Compound	Symmetry	System	Functional	Electronic DOS in a window of about ±0.4 eV centered on the Fermi energy [states/eV per atom]
Mo2Nb2S3Se5	P3m1	point defect As_Se (site 2 of 5), 1 of 15 replaced	r2SCAN+rVV10	0.548